Computed values

Formula & Symmetry & System & Functional & Result \\
\hline
CaAg2Zn2 & I4/mmm & - & r2SCAN meta-GGA & lattice constant a 4.227 Å; lattice constant c 11.19 Å \\
Ba2HfMoO6 & Fm-3m & - & r2SCAN meta-GGA & lattice constant a 8.244 Å \\
Au3AgIn3Sn & Pmm2 & - & r2SCAN meta-GGA & lattice constant a 3.684 Å; lattice constant b 4.391 Å; lattice constant c 10.54 Å; density 11.32 g/cm³; mean distance to the nearest neighbour 2.799 Å; mean distance from Au to its 9 nearest neighbours 2.940 Å \\
C$_{3}$N$_{4}$Zr$_{7}$ & C2/m & P at the N position (site 1 of 2), 1/12 substitution & r2SCAN meta-GGA & lattice constant a 5.730 Å; lattice constant b 3.309 Å; lattice constant c 19.00 Å; mean distance from the doped site to its 6 nearest neighbours 2.496 Å; change in volume per atom 2.351 % \\